DFT results

According to r2SCAN+rVV10 shifted to the HSE06 gap, BaIn4Te7 (space group Pmn21) has a refractive index at long wavelengths of 2.88, an electronic permittivity of 8.32, a refractive index at 589 nm of 3.48, a birefringence at long wavelengths of 0.250, a birefringence at 589 nm of 0.504 and an onset of direct absorption at 1 per μm of 1.76 eV.
At the r2SCAN+rVV10 level, triclinic C$_{13}$H$_{10}$BrF$_{3}$N$_{2}$O$_{2}$ (space group P$\bar{1}$) shows a distance to the next valence band of 0.28 eV.
At the HSE06 level, tetragonal La$_{2}$AgCuO$_{2}$Se$_{2}$ (space group P$\bar{4}$m2) shows a calculated band gap of 2.36 eV.
At the r2SCAN+U level, Fe7Ti5O18 (space group P1) shows an effective density of valence states at 300 K of 3.5e+20 per cm³, a distance to the next valence band of its spin of 0.00 eV and a distance to the valence top of the other spin of 1.09 eV.
At the r2SCAN level, hexagonal Ti$_{6}$SnBi$_{2}$ (space group P$\bar{6}$2m) shows a states at the Fermi level of 0.38 per eV per atom.
According to r2SCAN, MnAu4Zn5 (space group P4/mmm) has a states at Fermi level with spin-orbit coupling of 0.24 per eV per atom.
At the r2SCAN level, Ag4ZrF10 (space group I4/m) shows a bulk over shear modulus of 5.36, a longitudinal sound speed of 4.29 km/s, a transverse sound speed of 1.66 km/s, a mean sound speed of 1.88 km/s, a Debye temperature of 236 K and a minimum lattice thermal conductivity of 0.75 W/(m K).
According to r2SCAN, hexagonal RbLiCrO$_{4}$ (space group P6$_{3}$) has a quadrupole coupling size (Li) of 0.031 MHz, a highest NQR line (Li) of 0.016 MHz, a field gradient Vzz (Cr) of 0.56 ×10²¹ V/m², a field gradient's asymmetry (Cr) of 0.00, a quadrupole coupling size (Cr) of 2.04 MHz and a highest NQR line (Cr) of 1.02 MHz.
According to r2SCAN+rVV10, orthorhombic C$_{12}$H$_{8}$Br$_{2}$CoN$_{4}$ (space group Pnnm) has an electrons per atom (filled shells, H 1s) of 0.6, a band centre from the valence band top (filled shells, H 1s) of -6.61 eV, an electrons per atom (filled shells, Br 4p) of 5.6 and a band centre from the valence band top (filled shells, Br 4p) of -2.03 eV.
According to r2SCAN, orthorhombic Sc$_{2}$HfNi$_{3}$ (space group Cmmm) has an interband ε2 (3 eV) of 12 and an interband ε2 (5 eV) of 12.
At the r2SCAN+U level, monoclinic Rb$_{2}$KVF$_{6}$ (space group C2/m) shows a distance to the next valence band of its spin of 0.00 eV.
At the r2SCAN level, cubic Ti$_{2}$FeCo (space group Fm$\bar{3}$m) shows an elastic constant (C11) of 284 GPa, an elastic constant (C12) of 83.2 GPa and an elastic constant (C44) of 81.3 GPa.
According to r2SCAN, MgFe2Al10 (space group Cmcm) has a field gradient Vzz (Mg) of -0.30 ×10²¹ V/m², a field gradient's asymmetry (Mg) of 0.86, a quadrupole coupling size (Mg) of 1.44 MHz, a highest NQR line (Mg) of 0.389 MHz, a field gradient Vzz (Fe) of -1.10 ×10²¹ V/m² and a field gradient's asymmetry (Fe) of 0.88.
According to r2SCAN, orthorhombic YAu$_{2}$Ga$_{4}$ (space group Pnma) has an electrons per atom (filled shells, Y 4d) of 2.2, a band centre from the Fermi level (filled shells, Y 4d) of -3.00 eV, an electrons per atom (filled shells, Au 5d) of 9.5, a band centre from the Fermi level (filled shells, Au 5d) of -5.79 eV, an electrons per atom (filled shells, Ga 4s) of 1.2 and a band centre from the Fermi level (filled shells, Ga 4s) of -6.72 eV.
According to r2SCAN, monoclinic SrAg$_{2}$RhF$_{8}$ (space group P2/m) has a site moments (Ag) of 0.20 μB and a site moments (Rh) of 0.25 μB.
At the r2SCAN level, orthorhombic SrSi$_{6}$ (space group Cmcm) shows a shear modulus of 55.4 GPa, a Young's modulus of 135 GPa, a Poisson ratio of 0.22, a density of 3.15 g/cm³, a hydrostatic bulk modulus of 80.2 GPa and a universal anisotropy index of 0.16.
According to r2SCAN, orthorhombic YCuGa (space group Pnma) has an elastic constant (C44) of 67.8 GPa, an elastic constant (C55) of 51.2 GPa and an elastic constant (C66) of 49.7 GPa.
At the HSE06 level, C14H19N (space group P-1) shows a calculated least direct gap of 4.79 eV and a calculated band gap with spin-orbit coupling of 4.79 eV.
According to r2SCAN, monoclinic ordered Hf$_{0.25}$Ti$_{0.75}$Si (space group Pm) has an elastic constant (C11) of 323 GPa, an elastic constant (C12) of 80.6 GPa, an elastic constant (C13) of 83.9 GPa, an elastic constant (C22) of 281 GPa, an elastic constant (C23) of 115 GPa and an elastic constant (C33) of 237 GPa.
At the r2SCAN level, cubic CsPdF$_{3}$ (space group Pm$\bar{3}$m) shows a mean Bader charge (Cs) of 0.92 e, a mean Bader charge (Pd) of 1.28 e and a mean Bader charge (F) of -0.73 e.
According to r2SCAN+rVV10, triclinic C$_{20}$H$_{28}$Cl$_{2}$CoN$_{8}$O$_{12}$ (space group P$\bar{1}$) has a net moment of 0.04 μB per atom.
According to r2SCAN+rVV10, orthorhombic NaMnUSe$_{4}$ (space group Imma) has a magnetisation of 0.39 T and a spin polarisation at Fermi level of 100 %.
According to r2SCAN shifted to the HSE06 gap, orthorhombic Ag$_{7}$S$_{2}$BrCl$_{2}$ (space group Imm2) has a refractive index at long wavelengths of 2.30, an electronic permittivity of 5.28, a refractive index at 589 nm of 2.46, a birefringence at long wavelengths of 0.084, a birefringence at 589 nm of 0.086 and an onset of direct absorption at 1 per μm of 2.47 eV.
At the r2SCAN level, Sr2Mg3Zn (space group R-3m) shows an interband ε2 (3 eV) of 5.6 and an interband ε2 (5 eV) of 2.3.